{"compound": "Cd3S2Te", "space_group": "Fdd2", "system": "(010) surface, 19.2 Å film", "method": "DFT (PBEsol)", "surface energy per unit area [J/m²]": 0.31}
{"compound": "tetragonal MgSc2Ir (110)", "space_group": "P4/mmm", "system": "4.4 Å film", "method": "HSE03", "remark": "doubtful: it includes the strain energy of another functional's geometry", "surface energy per unit area [J/m²]": 1.16}
{"compound": "tetragonal MgLaZn2In (100)", "space_group": "I-4m2", "system": "4.4 Å film", "method": "r²SCAN+D4+SOC", "surface energy per unit area [J/m²]": 1.14}
{"compound": "orthorhombic Ta2WGe6 (001)", "space_group": "C222", "system": "6.7 Å film", "method": "DFT (PBEsol)", "surface energy per unit area [J/m²]": 1.92}
{"compound": "monoclinic Fe2Ir (001)", "space_group": "C2/m", "system": "5.8 Å film", "method": "SevenNet-0 (machine-learned potential)", "surface energy per unit area [J/m²]": 1.81}
{"compound": "cubic Ra2LuMoO6 (110)", "space_group": "Fm-3m", "system": "5.9 Å film", "method": "DFT (PBEsol)", "surface energy per unit area [J/m²]": 1.22}
{"compound": "orthorhombic In3AsS2 (100)", "space_group": "Immm", "system": "7.9 Å film", "method": "r²SCAN+SOC", "surface energy per unit area [J/m²]": 0.40}
{"compound": "tetragonal CaPt2AlGe (100)", "space_group": "P4/nmm", "system": "8.2 Å film", "method": "HSE06 hybrid DFT", "remark": "doubtful: it includes the strain energy of another functional's geometry", "surface energy per unit area [J/m²]": 1.06}
{"compound": "hexagonal Zr3Rh2AuAl3 (10-10)", "space_group": "P-62m", "system": "6.3 Å film", "method": "WC", "remark": "doubtful: it includes the strain energy of another functional's geometry", "surface energy per unit area [J/m²]": 2.26}
{"compound": "monoclinic NbVO5 (010)", "space_group": "P21/m", "system": "5.5 Å film", "method": "DFT (PBEsol)", "surface energy per unit area [J/m²]": 0.52}
{"compound": "hexagonal Pd2AgZn6 (10-10)", "space_group": "P-62m", "system": "19.2 Å film", "method": "DFT (PBEsol)", "surface energy per unit area [J/m²]": 1.32}
{"compound": "orthorhombic Co2Ge (100)", "space_group": "Pnma", "system": "9.9 Å film", "method": "HSE06 hybrid DFT", "remark": "doubtful: it includes the strain energy of another functional's geometry", "surface energy per unit area [J/m²]": 0.73}